- AgSeO2F (P21/m): hybrid DFT (HSE06) calculated minimum vertical band gap 4.128 eV, direction-averaged hole mass mh (harmonic mean) 3.899 mₑ
- ordered LuTa0.5Nb0.5N2O (Pm): DFT (r2SCAN) calculated minimum vertical band gap 2.831 eV
- ordered Cs1.5Na0.5AuSb (Pm): DSH calculated minimum vertical band gap 1.709 eV
- CsInBr3 (R-3): r²SCANh calculated minimum vertical band gap 1.888 eV